α-cristobalite SiO2(101) slab bearing 4.9 single silanols (≡Si-OH) per square nanometer of surface, band of the symmetric Si-O stretch of O bonded to two Si (mixed with the skeletal bend at Si bonded to C and three O; motion of the slab's own bonds; one mode per cell) at the reacting site after the step O-H* + Si(nPr)(OMe)3 → O-Si(nPr)(OMe)2* + MeOH, 1.6 nm² cell | r2SCAN+rVV10 (remark: the product may have lower forms; less sure, as it couples to atoms that were held) | relative contribution of the named vibration to the band: 25 %